Computed values

Within r2SCAN with HSE06 band edges, a Ge vacancy defect in Ge3Mg2O8 (#12) (2a position (0, 0, 0), optimal growth conditions for forming this defect) is found to have a charge-state +3 formation energy (EF at the VB maximum) of 4.67 eV, a charge-state +2 formation energy (EF at the VB maximum) of 5.27 eV, a charge-state 0 formation energy (EF at the VB maximum) of 6.70 eV, a charge-state -3 formation energy (EF at the VB maximum) of 14.05 eV and a charge-state -4 formation energy (EF at the VB maximum) of 17.92 eV.